Formula, Space group, Case, Functional, Result, observed
rock-salt ScN, Fm-3m, -, r2SCAN+rVV10, Poisson's ratio (Hill) 0.187; isotropic aggregate VP 10.18 km/s; polycrystalline transverse sound velocity 6.317 km/s; elastic Debye temperature θD 921.6 K, Debye temperature 721 K
RuCo₂NiSi₈, "P2/m, #10", "(100) biaxial strain, ε = -1.2%", DFT-PBE, atomic volume 13.4 Å³/atom, -
NaYAsBr, R3m, -2% biaxial strain in the (0001) plane, DFT-PBE, calculated band-gap energy 2.15 eV, -
Cr2CoV6O18, P-1, -, DFT (r2SCAN), maximum spin magnetic moment on a single atom 2.840 μB, -
Mg2GeSiN4, I-4, at 2.5 GPa, DFT-PBEsol, a-axis lattice constant 4.638 angstrom; lattice parameter c 8.184 angstrom; crystallographic density Dx 3.874 g/cc; mean distance to the closest neighbouring atom 1.847 angstrom; shortest N–X distance (X in the first shell) 1.752 angstrom; maximum distance from N to its first-shell neighbors 2.084 angstrom, -
In₂AuP₃, "P3m1, #156", -, DFT-PBE, calculated band-gap energy 0.00 eV, -
VCl₂, "C2/m, #12", "(001) in-plane biaxial strain of -3%, no out-of-plane cell relaxation", PBE+D3(BJ), magnetic moment 0.00 μB/atom, -
BaSrTi₂O₆, "Amm2, #38", -, DFT-PBE, atomic volume 12.9 Å³/atom, -